vdW-DF-cx predicts that HfSi4TiV2 (R3m) (cell parameters taken from HfTa2TiSi4) has a D(E) averaged from about 0.2 eV below to about 0.2 eV above E_F of 0.818 states/eV per atom.
r²SCAN+rVV10 predicts that GaGe2SbTe5 (P3m1) (+3% (0001) biaxial strain) (remark: doubtful) has a D(E) averaged from about 0.2 eV below to about 0.2 eV above E_F of 0.145 states/eV per atom.
RPBE gives Cd2CrPt2Ru (R3m) (remark: doubtful) a D(E) averaged from about 0.2 eV below to about 0.2 eV above E_F of 0.676 states/eV per atom, a spin polarization near E_F of 26.25 % and a largest atomic spin magnetic moment of 3.620 μB.
PBE+D3(BJ) predicts that Cd2Li2NP (R3m) (cell parameters taken from Li2Mg2NP) has a D(E) averaged from about 0.2 eV below to about 0.2 eV above E_F of 0.043 states/eV per atom.
GGA-PBE gives an atomically thin sheet of CuGaSSe a D(E) averaged from about 0.2 eV below to about 0.2 eV above E_F of 0.640 states/eV per atom.
r²SCAN predicts that LaFe2P2 (I4/mmm) (+0.8% biaxial strain in the (001) plane) has a D(E) averaged from about 0.2 eV below to about 0.2 eV above E_F of 0.665 states/eV per atom.
GGA-PBE predicts that O4SnZn3 (P4/mmm) has a D(E) averaged from about 0.2 eV below to about 0.2 eV above E_F of 0.091 states/eV per atom.
r²SCAN predicts that A15 AuNb3 (-2% uniaxial strain parallel to [111]) (remark: doubtful: the average over energy may be far from the value at the Fermi level itself, and can even change the other way) has a D(E) averaged from about 0.2 eV below to about 0.2 eV above E_F of 1.379 states/eV per atom.